Compound & Symmetry & System & Theory & Remark & Result & measured \\
\hline
triclinic Al1 Cu2 In1 S1 Se3 & P1 & - & r²SCAN & without LO-TO splitting & highest-frequency Γ mode without LO–TO splitting 403 cm⁻¹ & - \\
triclinic Co3 Mg2 O8 & P-1 & at T = 600 K & r2SCAN+U & - & phonon frequency at which cumulative κ_lat reaches 50% of the total 110 cm⁻¹; phonon frequency at which cumulative κ_lat reaches 90% of the total 235 cm⁻¹ & - \\
cubic hafnium pyrovanadate & Pa-3 & CB electrons & r2SCAN+SOC & - & Seebeck coefficient at 600 K and a carrier concentration of 1e+18 cm⁻³ -681 μV K⁻¹; Seebeck coefficient at 600 K and a carrier concentration of 1e+19 cm⁻³ -483 μV K⁻¹; Seebeck coefficient at 600 K and a carrier concentration of 1e+20 cm⁻³ -288 μV K⁻¹; Seebeck coefficient at 600 K and a carrier concentration of 1e+21 cm⁻³ -115 μV K⁻¹ & - \\
MoAl5 & P6322 & - & HSE06+SOC & - & intrinsic thermopower at room temperature with a scattering rate proportional to the density of states 15 μV K⁻¹; intrinsic thermopower at 600 K with a scattering rate proportional to the density of states 22 μV K⁻¹; intrinsic thermopower at 900 K with a scattering rate proportional to the density of states 27 μV K⁻¹ & - \\
cubic Al1 C4 Ti3 & Pm-3m & - & r²SCAN & - & energy below which phonons contribute half of the electrical resistivity at 77 K 29 meV & - \\
monoclinic zinc azide & C2 & - & r²SCAN & - & formation energy 0.40 eV atom⁻¹ & Zn(N3)2 (phase not stated): formation enthalpy 52 kcal/mol, or 0.322 eV/atom (298.15 K) \\
orthorhombic tantalum dioxyfluoride & Imma & CB electrons & HSE06+SOC & - & Seebeck coefficient at 600 K and a carrier concentration of 1e+18 cm⁻³ -626 μV K⁻¹; Seebeck coefficient at 600 K and a carrier concentration of 1e+19 cm⁻³ -431 μV K⁻¹; Seebeck coefficient at 600 K and a carrier concentration of 1e+20 cm⁻³ -253 μV K⁻¹; Seebeck coefficient at 600 K and a carrier concentration of 1e+21 cm⁻³ -116 μV K⁻¹ & - \\
tetragonal Cu1 P2 Sm1 & I4/mmm & CB electrons & HSE & - & maximum power factor divided by relaxation time at 600 K 0.59 ×10¹⁰ W/(m K² s); maximum power factor divided by relaxation time at 900 K 2.9 ×10¹⁰ W/(m K² s) & - \\
CdBeS2 & Pmc21 & holes & r2SCAN+SOC & - & Seebeck coefficient at room temperature and a carrier concentration of 1e+18 cm⁻³ 504 μV K⁻¹; Seebeck coefficient at room temperature and a carrier concentration of 1e+19 cm⁻³ 308 μV K⁻¹; Seebeck coefficient at room temperature and a carrier concentration of 1e+20 cm⁻³ 133 μV K⁻¹; Seebeck coefficient at room temperature and a carrier concentration of 1e+21 cm⁻³ 43 μV K⁻¹ & - \\
PtCr2O6 & Pnnm & - & r2SCAN+U & - & Pt a-axis RMS displacement at 298 K 0.057 Å; root-mean-square displacement of platinum atoms along b at 298 K 0.044 Å; rms displacement of Pt along c at 298 K 0.049 Å; Cr a-axis RMS displacement at 298 K 0.061 Å; root-mean-square displacement of chromium atoms along b at 298 K 0.054 Å; rms displacement of Cr along c at 298 K 0.055 Å & - \\
CaMg2Au & Cmcm & - & r²SCAN & - & largest phonon frequency in the Brillouin zone 258 cm⁻¹; phonon band center 153 cm⁻¹; Debye temperature from the first moment of the phonon density of states 293 K; max. phononic bandgap width 12 cm⁻¹; ZPVE 28.4 meV/atom; gravimetric heat capacity at constant volume (298 K) 0.331 J/g·K & - \\
monoclinic erbium oxyhydroxide & P21/m & - & r²SCAN & - & strongest IR peak position 122 cm⁻¹; integrated IR intensity (strongest peak) 579 km/mol; total integrated IR intensity 2311 km/mol; highest polar LO phonon frequency 3816 cm⁻¹ & - \\
monoclinic F6 Si1 Sn1 & C2/c & at T = 300 K & r²SCAN & - & a-axis κph within one 100 nm crystallite 1.1 W/m·K; single-grain lattice thermal conductivity κl (b axis, 100 nm grain) 0.78 W/m·K; κL along c in a single 100 nm grain 1.0 W/m·K & - \\
cubic B1 Hf4 N3 & Pm-3m & - & r²SCAN & - & EPC constant λ 0.60; proportion of the total e-ph coupling strength λ carried by the three lowest-lying branches 30 %; critical temperature for superconductivity 4.0 K; anisotropic Tc 4.6 K; McMillan Tc 5.0 K; Allen-Dynes superconducting critical temperature 5.1 K & - \\
tetragonal Cu2 Mg1 Se4 Si1 & I-42m & - & r²SCAN & signs depend on the cell's orientation & piezoelectric stress constant (e14) -0.10 C/m2; piezoelectric stress constant (e36) -0.16 C/m2 & - \\
orthorhombic Cs2 Cu1 F4 & Cmce & - & r²SCAN & - & vibrational Helmholtz free energy at 50 K 34 meV/atom; vibrational Helmholtz free energy at 100 K 29 meV/atom; vibrational Helmholtz free energy at 200 K 8 meV/atom; vibrational Helmholtz free energy at 298 K -24 meV/atom; vibrational Helmholtz free energy at 600 K -162 meV/atom; vibrational Helmholtz free energy at 1000 K -404 meV/atom & - \\